Simulation summary

C14H10Bi4 (No. 2) | DFT (LDA) (remark: doubtful: it includes the strain energy of another functional's geometry) | ΔHf 0.23 eV per atom
Cd3MnTe4 (R3m), spins ferromagnetic | DFT (r2SCAN) | ΔHf -0.56 eV per atom
In5FeZr6 (No. 71) | hybrid DFT (HSE06) (remark: doubtful: it includes the strain energy of another functional's geometry) | ΔHf -0.31 eV per atom
Mo3VSe8 (Pmm2) | rVV10 | ΔHf -0.59 eV per atom
LuNiP2 (P4/nmm) | DFT (PBEsol) | ΔHf -1.04 eV per atom
RhNb3 (No. 63) | r2SCAN+SOC | ΔHf -0.24 eV per atom
Mo3VB4 (No. 36), Cmc21 order with 40% unlike pairs | r2SCAN+SOC (remark: doubtful: it includes the strain energy of another functional's geometry) | ΔHf -0.60 eV per atom
NiPd5C2 (C2) | MACE-MPA-0 (machine-learned potential) | ΔHf 0.23 eV per atom